r2SCAN+rVV10 predicts that monoclinic Y3C4Br2 in C2/m, #12 has a plasma frequency averaged over directions in the layer plane of 4.08 eV.

GGA-PBE predicts that YCCl in C2/m has a plasma frequency averaged over directions in the layer plane of 4.47 eV.